Simulation summary

transition-state theory on optB88-vdW//r²SCAN+rVV10 predicts that the reaction WF5* + H2 → WHF4* + HF on disordered RuO2 layer on Ru(0001), with 3.8 OH per nm² (a model of ruthenium's native oxide), carrying the product of WF6 → WF5* + F* (with further changes of bonds) (1.57 nm² cell, gas at 10 Pa) (remark: not checked against measurements; its electronic state is in doubt; one patch of a glass that a learned potential made; the precursor's own reaction is doubtful) has a Arrhenius activation energy of the reaction from the adsorbed state (250 °C) of 1.56 eV, a log10 of the rate constant of the reaction from the adsorbed state in s⁻¹ (250 °C) of -4.2, a log10 of the reverse rate constant in s⁻¹ (250 °C) of 10.5 and a log10 of the reaction probability per collision (250 °C) of -17.2. transition-state theory on r²SCAN+rVV10 predicts that the reaction Ru(EtCp)2 → C14H17Ru* + H* (by C-H scission, on the surface's metal atoms; Ru(EtCp)2 = bis(ethylcyclopentadienyl)ruthenium) at a full inhibitor layer of aniline (bound by aniline → C6H6N* + ½ H2; 4.0 per nm²) on Ru(0001), with a quarter layer of O in hcp hollows (2×2) (1.76 nm² cell, gas at 10 Pa) (remark: not checked against measurements; with estimated vibrations) has a Arrhenius activation energy of the reaction from the adsorbed state (250 °C) of 1.85 eV, a log10 of the prefactor of the reaction from the adsorbed state in s⁻¹ (250 °C) of 14.1, a log10 of the rate constant of the reaction from the adsorbed state in s⁻¹ (250 °C) of -3.8, a log10 of the reverse rate constant in s⁻¹ (250 °C) of 7.7 and a log10 of the reaction probability per collision (250 °C) of -16.3. transition-state theory on ωB97M-V//r²SCAN+rVV10 gives the reaction C4H11O2Si* + H2 → C4H12O2Si + H* at a full inhibitor layer of butyltrihydroxysilane (bound by Si(nBu)(OH)3 + H* → SiC4H11O2* + H2O; 2.8 per nm²) on a-SiO2 with an OH site density of 4.1 sites/nm² (1.45 nm² cell, gas at 10 Pa) (remark: r2SCAN+rVV10 missed its lab check on layers' densities and losses; one patch of a glass that a learned potential made; the slab has a lower form) a Arrhenius activation energy of the reaction from the adsorbed state (250 °C) of 2.73 eV, a log10 of the rate constant of the reaction from the adsorbed state in s⁻¹ (250 °C) of -16.0, a log10 of the reverse rate constant in s⁻¹ (250 °C) of -4.4, a Arrhenius activation energy of desorption of the gaseous product (250 °C) of 1.28 eV, a log10 of the rate constant of desorption of the gaseous product in s⁻¹ (250 °C) of 7.1 and a log10 of the reaction probability per collision (250 °C) of -28.6. transition-state theory on HSE06-D3(BJ)//r²SCAN+rVV10 predicts that the reaction HfCl4 → HfCl3* + Cl* at a full inhibitor layer of hexafluoroacetylacetone (enol) (bound by Hhfac + OH* → C5HO2F6* + H2O; 2.5 per nm²), less one molecule per cell, on amorphous HfO2 with 6.7 OH per nm² (1.19 nm² cell, gas at 10 Pa) (remark: not checked against measurements; one patch of a glass that a learned potential made; the reference layer relaxed to a lower form; with estimated vibrations) has a Arrhenius activation energy of the reaction from the adsorbed state (250 °C) of 0.47 eV, a log10 of the rate constant of the reaction from the adsorbed state in s⁻¹ (250 °C) of 7.4, a log10 of the reverse rate constant in s⁻¹ (250 °C) of 4.7 and a log10 of the forward rate per site in s⁻¹, ignoring the reverse reaction (250 °C) of 4.1.